Simulation summary

Q: What does r²SCAN+rVV10 give for H2TaNbO6 (R-3)?
A: The directional harmonic mean hole mass ⟨1/mh*⟩⁻¹ is 0.769 mₑ.

Task: estimate the PET-MAD-S 1.6 (machine-learned potential) result for Nb2W3 (Fmmm) (under biaxial strain of +3% in the (001) plane).
Answer: E_strained − E_unstrained 27.23 meV atom⁻¹ and mean biaxial stress (tension positive) 8.287 GPa